Computed values

crystal & space group & functional & remark & ΔE$_{mix}$ vs. C2 RbTaOBr$_{4}$ and C2 RbTaOI$_{4}$ [meV per atom] \\
\hline
RbTaOI2Br2 & C2 & LDA & doubtful & 1.745 \\